Calculated properties

According to r²SCAN+rVV10, CuGa2AsTe2 (Cmc2_1, no. 36) has an energy of formation of -0.26 eV per atom.
At the DFT (r2SCAN) level, MnCr2Se2S2 (F-43m) shows an energy of formation of -0.99 eV per atom.
According to DFT (r2SCAN), orthorhombic Ba2In2O5 has an energy of formation of -2.32 eV per atom.
At the r²SCAN+rVV10 level, Sc3SbTe2 (R-3m) shows an energy of formation of -1.31 eV per atom.
At the DFT (r2SCAN) level, Sr3Ir2O9 (R-3c, no. 167) shows an energy of formation of -1.86 eV per atom.
According to HSEsol, CdAsP (Pna2_1, no. 33) has an energy of formation of -0.13 eV per atom.
According to DFT (r2SCAN), Hf2AsO2 (I4/mmm, no. 139) has an energy of formation of -2.59 eV per atom.
At the DFT (r2SCAN) level, InCrTeO6 (P321) shows an energy of formation of -1.73 eV per atom.
At the DFT (r2SCAN) level, HfZr2N (C222_1, no. 20) shows an energy of formation of -1.05 eV per atom.
According to DFT (r2SCAN), Rh (Fm-3m, no. 225) has an energy of formation of 0.00 eV per atom.
According to r²SCAN+rVV10, LaMg2Bi2 (P-3m1, no. 164) has an energy of formation of -0.64 eV per atom.
According to r²SCAN+rVV10, Na2USe3 (C2/m) has an energy of formation of -1.53 eV per atom.
According to DFT (r2SCAN), GaSn2Bi (I-42d, no. 122) has an energy of formation of 0.04 eV per atom.
According to DFT (r2SCAN), Cr3GaC2 (P6_3/mmc, no. 194) has an energy of formation of -0.06 eV per atom.
According to DFT (r2SCAN), rock-salt SrS (Fm-3m, no. 225) has an energy of formation of -2.46 eV per atom. In the lab, it shows a formation enthalpy of -110 kcal/mol (298 K).
At the DFT (r2SCAN) level, CrFe2As6 (P2/m, no. 10) shows an energy of formation of -0.16 eV per atom.
At the r²SCAN+rVV10 level, ordered Cd0.5Zn0.5Se (P-4m2, no. 115) shows an energy of formation of -0.76 eV per atom.
At the DFT (r2SCAN) level, YNbN2 (P6_3/mmc, no. 194) shows an energy of formation of -1.65 eV per atom.
At the DFT (r2SCAN) level, PrGaC (Cmcm, no. 63) shows an energy of formation of -0.26 eV per atom.
At the DFT (r2SCAN) level, Ti5CN4 (C2/m) shows an energy of formation of -1.77 eV per atom.
According to DFT (r2SCAN), SrCaSi (Pnma, no. 62) has an energy of formation of -0.55 eV per atom.
At the hybrid DFT (HSE06) level, ordered AgIn0.5Al0.5O2 (P-3m1, no. 164) shows an energy of formation of -1.45 eV per atom.
At the r²SCAN+rVV10 level, LaSc3Te6 (P2_1/m, no. 11) shows an energy of formation of -1.53 eV per atom.
At the DFT (r2SCAN) level, NbW4Si10 (I4/mmm, no. 139) shows an energy of formation of -0.34 eV per atom.
According to DFT (r2SCAN), TlSc3N2 (P6_3/mmc, no. 194) has an energy of formation of -1.59 eV per atom.
According to HSE06+D3, chalcopyrite CuAlS2 has an energy of formation of -0.97 eV per atom.
At the DFT (r2SCAN) level, PdSiS3 (C2/m, no. 12) shows an energy of formation of -0.59 eV per atom.
At the r²SCAN+rVV10 level, PoO2 (Fm-3m, no. 225) shows an energy of formation of -1.10 eV per atom. Experimentally, it has a formation enthalpy of -60 kcal/mol (298 K).
At the HSE06+D3 level, Lu2Se2S (Immm, no. 71) shows an energy of formation of -2.13 eV per atom.
According to DFT (r2SCAN), Y5Ir4Si10 (P4/mbm) has an energy of formation of -0.95 eV per atom.
According to hybrid DFT (HSE06), MgCdSi2P4 (I-4) has an energy of formation of -0.39 eV per atom.
According to DFT (r2SCAN), titanite-type CaAlTaO5 has an energy of formation of -3.32 eV per atom.